Calculations on the dissociation of adsorbed CH3Br into adsorbed CH3 and Br on the N/Ti-terminated TiN(100) surface with optB88-vdW//rev-vdW-DF2 (remark: not checked against measurements) yield a ΔE_rxn (species adsorbed separately) of -1.56 eV.

Calculations on H on Si's site in FeSi-type RuSi (P213) (with the pure elements as reservoirs) with r2SCAN with HSE06 band edges (remark: an unsure finite-size correction; not checked against measurements) yield a formation energy with the Fermi level at midgap of 2.64 eV and a stable charge state q at midgap EF of -2 e.